{"compound": "enol acetylacetone adsorbed on clean Au(111)", "system": "associative (non-dissociative) adsorption at 0.86 nm⁻²", "method": "r2SCAN+rVV10", "remark": "the real surface's reconstruction is left out", "shortest non-bonded adsorbate O to surface Au distance [angstrom]": 2.94}